Computed values

| Formula | Space group | Method | Bulk modulus B$_{0}$ [GPa] | experimental value |
|---|---|---|---|---|
| InAlPSb | Pm, No. 6 | PET-OMat-S (machine-learned potential) | 53 | - |
| AlBCO | P3m1, No. 156 | rev-vdW-DF2 | 98 | - |
| Na$_{10}$In$_{2}$Se$_{7}$S | Pm, No. 6 | MACE-MPA-0 (machine-learned potential) | 21 | - |
| MgCd$_{2}$Pr | Fm-3m, No. 225 | MACE-MPA-0 (machine-learned potential) | 46 | - |
| L10 PdPt | - | PET-OMAD-S (machine-learned potential) | 238 | - |
| Mg2SeS | Cm | PBEsol | 53 | - |
| B1 CsI | - | LDA | 14 | CsI (cesium chloride, Pm-3m): bulk modulus = 12.9 GPa (single crystal, from stiffness constants) |
| ScGaGeSiO$_{7}$ | P1, No. 1 | SevenNet-l3i5 (machine-learned potential) | 136 | - |
| ordered InP$_{0.6}$Sb$_{0.4}$ | Imm2, No. 44 | PBEsol | 55 | - |
| Ag$_{2}$In$_{2}$SeS$_{3}$ | C2, No. 5 | SevenNet-0 (machine-learned potential) | 47 | - |
| ScInGa$_{2}$O$_{6}$ | R3, No. 146 | PBEsol | 198 | - |
| HfMoP$_{2}$ | Imm2, No. 44 | PET-OMat-S (machine-learned potential) | 170 | - |